{"formula": "hydroxylated wurtzite ZnO(0001) surface with 5.6 OH per nm² in bridge sites", "case": "surface O atom (bonded to H and 2 Zn; donating an H bond to O; 0.2 Å above the adsorbate-free surface's top heavy atom; one of 2 alike) beside intact adsorbed N2H4, adsorbate coverage of 0.92 per nm²", "xc": "r2SCAN+rVV10", "remark": "the slab has an unscreened polarization field; a bond of the surface opens", "length of the O–H bond [Å]": 0.97, "smallest bonded O–Zn distance [Å]": 2.04, "maximum bond distance r_max(O–Zn) [Å]": 2.05, "H-to-acceptor separation in the H bond donated to oxygen [Å]": 2.22}
{"formula": "silicon (100) surface (2×1) whose dimers each carry one hydrogen atom and one OH group, with all the groups on the same side of the row", "case": "surface O atom (bonded to H and Si, and to Si of the adsorbate; donating an H bond to O; level with the adsorbate-free surface's top heavy atom) beside intact adsorbed SiCl2, adsorbate coverage of 0.85 per nm²", "xc": "r2SCAN+rVV10", "remark": "the surface is metastable, as it has a lower form; at best metastable, as a reacted form is lower", "length of the O–H bond [Å]": 0.99, "length of the O–Si bond [Å]": 1.77, "r(O_surf–Si_ads) [Å]": 1.88, "H-to-acceptor separation in the H bond donated to oxygen [Å]": 1.80}
{"formula": "bare (001) surface of monoclinic HfO₂", "case": "O atom (bonded to H and O; donating an H bond to O) of intact adsorbed H2O2, adsorbate coverage of 0.95 per nm²", "xc": "r2SCAN+rVV10", "remark": "the surface is metastable, as it has a lower form; at best metastable, as a reacted form is lower; a bond of the surface opens", "length of the O–H bond [Å]": 1.04, "r(O-O) [Å]": 1.45, "H-to-acceptor separation in the H bond donated to oxygen [Å]": 1.47, "height along the surface normal, measured from the adsorbate-free slab's topmost heavy atom [Å]": 1.4}
{"formula": "hydroxylated h-La₂O₃(0001) with 10.0 OH nm⁻²", "case": "surface O atom (bonded to H and 2 La; accepting an H bond from O; 0.2 Å above the adsorbate-free surface's top heavy atom) beside the adsorbed product of the step O-Ta(NMe2)4* + H2O → O-Ta(NMe2)3(OH)* + HNMe2 (earlier: Ta(NMe2)5 binds at O-H and loses NMe2 as HNMe2), adsorbate coverage of 0.83 per nm²", "xc": "r2SCAN+rVV10", "remark": "one of several forms of this termination; the surface is metastable, as it has a lower form; the product may have lower forms", "length of the O–H bond [Å]": 0.96, "length of the O–La bond [Å]": 2.49, "H···A distance as acceptor A in O–H···A [Å]": 2.09}
{"formula": "AlN(10-10) with one OH on each surface Al atom and one H on each surface N atom", "case": "surface O atom (bonded to H and Al, and to Al of the adsorbate; donating an H bond to O; level with the adsorbate-free surface's top heavy atom) beside intact adsorbed AlMe2Cl, adsorbate coverage of 1.08 per nm²", "xc": "r2SCAN+rVV10", "remark": "the surface is metastable, as it has a lower form", "length of the O–H bond [Å]": 1.01, "length of the O–Al bond [Å]": 1.79, "r(O_surf–Al_ads) [Å]": 1.87, "H-to-acceptor separation in the H bond donated to oxygen [Å]": 1.60}
{"formula": "bare Cu₂O (111) substrate", "case": "surface O atom (bonded to H, and to Si of the adsorbate; 2.0 Å above the adsorbate-free surface's top heavy atom) beside reacted SiH2(NHtBu)2 (split into C8H21N2Si (on Cu and O) and OH (with O from the slab, with no bond to the surface)), adsorbate coverage of 0.81 per nm²", "xc": "r2SCAN+rVV10", "remark": "another termination may be more stable; the surface is metastable, as it has a lower form; includes a rearrangement of the slab; other products may be lower", "length of the O–H bond [Å]": 0.98, "r(O_surf–Si_ads) [Å]": 1.63}
{"formula": "silanol-terminated SiO₂ (α-cristobalite, (101) face) with 4.9 single ≡Si–OH sites per nm²", "case": "O atom (in HORu; bonded to H and Ru; accepting an H bond from O) of the adsorbed product of the step O-Ru(C5H5)* + H2O → O-Ru(OH)* + CpH (earlier: RuCp2 binds at O-H and loses Cp as CpH), adsorbate coverage of 0.61 per nm²", "xc": "r2SCAN+rVV10", "remark": "another spin state is lower; the product may have lower forms", "length of the O–H bond [Å]": 0.97, "length of the O–Ru bond [Å]": 1.93, "H···A distance as acceptor A in O–H···A [Å]": 1.73, "height along the surface normal, measured from the adsorbate-free slab's topmost heavy atom [Å]": 1.5}